[DD-PBE0 on HSE06 geometries] α-aluminum(III) oxide [R-3c], complex of a chlorine atom occupying an oxygen lattice site and a missing oxygen atom, charge 0, spin 1/2, about C1 symmetry, nucleus: Al with 2 O at 1.85 to 1.93 Å and 1 Cl at 2.27 Å, with the most spin (remark: the isotropic part lacks core polarization): a_iso(²⁷Al) = 20.6 MHz, b(²⁷Al) = (A∥ − A_iso)/2 = 43.3 MHz
[HSE06] wurtzite aluminium nitride, aluminum–nitrogen divacancy, charge +1, spin 1/2, about C1 symmetry, nucleus: Al with 4 N at 1.87 to 1.90 Å, 1.87 Å from the atom with the most spin (remark: the isotropic part lacks core polarization): a_iso(²⁷Al) = -28.3 MHz, b(²⁷Al) = (A∥ − A_iso)/2 = 0.97 MHz